DFT results

At the DFT-r2SCAN level, Hf2In4C5 (R-3m) shows a formation energy of 0.32 eV per atom.
According to DFT-HSE06, Ga2AlN3 (Cmc21) has a formation energy of -0.88 eV per atom.
At the DFT-r2SCAN level, trigonal MgS3Sc2 (#164) shows a formation energy of -1.95 eV per atom.
At the DFT-HSE06 level, Sm2(CN2)3 (C2/m) shows a formation energy of -0.80 eV per atom.
According to DFT-r2SCAN, rock-salt magnesium oxide has a formation energy of -2.97 eV per atom. When it is measured, the formation enthalpy is -143.84 kcal/mol (fcc, 298 K).
According to DFT-r2SCAN, CuCd3 (P42/mnm) has a formation energy of 0.00 eV per atom.
According to DFT-r2SCAN, rhombohedral Ca3CoIrO6 (#167) has a formation energy of -2.23 eV per atom.
At the r2SCAN+rVV10 level, Sc3AuO (Imma) shows a formation energy of -1.81 eV per atom.
At the DFT-r2SCAN level, Ca3Al2Ge2 (Immm) shows a formation energy of -0.61 eV per atom.
At the DFT-r2SCAN level, rhombohedral GaMn3Se8V (#160) shows a formation energy of -0.75 eV per atom.
At the DFT-r2SCAN level, orthorhombic yttrium fluoride shows a formation energy of -4.49 eV per atom. In the lab, it shows a formation enthalpy of -1718.8 kJ/mol (298 K).
According to DFT-r2SCAN, orthorhombic CaGe2O3 (#62) has a formation energy of -1.81 eV per atom.